Computed values

DFT (PBE) run on CdMnS2 [Pmn21] finished: hole mass (harmonic mean over directions) = 0.318 m_e, shear modulus (Hill average) = 16.91 GPa, Young's modulus (Hill average) = 46.12 GPa, largest spin moment on one atom = 4.149 μB
MACE-MPA-0 (machine-learned potential) run on ZrO2 [C2/m], neutral vacancy on the O sublattice (site 4 of 4), 36-site supercell, μ_O at the O-rich limit finished: formation energy = 6.1 eV
DFT (PBEsol) run on GeSiO4 [P21] finished: lattice constant a = 4.986 Å, lattice constant b = 8.445 Å, lattice constant c = 5.105 Å, density = 2.915 g/cm³, mean distance to the nearest neighbour = 1.639 Å, β of the conventional cell = 119.2 °
PBE+D4 run on wurtzite InN finished: theoretical band gap = 0.0 eV [experiment: band gap 0.7 eV (approximate)]